First-principles data

[BLYP] Hf3S4Se2, nanosheet: CBM depth below vacuum = 4.76 eV
[HSE06@PBE] Al2PAs (P3m1), (11-20) slab, 3.9 Å thin film: CBM depth below vacuum = 3.43 eV
[PBE] Rb2PdC2 (P-3m1), (11-20) surface, 8.2 Å film: CBM depth below vacuum = 1.91 eV
[PBE] InScN2 (R-3m), (10-10) slab, 3.8 Å thin film: CBM depth below vacuum = 3.93 eV